DFT results

boron arsenide (BAs) (P6₃/mmc), 2D sheet, 2 layers by rev-vdW-DF2 => cleavage energy Ecl 0.3 J m-2
AlNbAs₂Br₂ (Pm), 2D sheet, 1 layer by PET-MAD-S 1.6+D3(BJ) (machine-learned potential) (remark: doubtful: it relaxed to a cell whose proportions differ from the given one's by over 8%) => cleavage energy Ecl 0.4 J m-2
ordered Sb₂Se₁.₅Te₁.₅ (P2/m), 2D sheet, 1 layer by r2SCAN+rVV10 => cleavage energy Ecl 0.3 J m-2
ordered W₀.₅Mo₀.₅S₂ (Pmma), 2D sheet, 2 layers by PBE+D3(BJ) => cleavage energy Ecl 0.6 J m-2